Simulation summary

formula  space group  functional  remark  TaC–TaO mixing energy (Fm-3m endmembers as reference) [meV/atom]
Ta2CO  P4/mmm  TM  doubtful: the cell and its end members may not have kept one structure  -51.90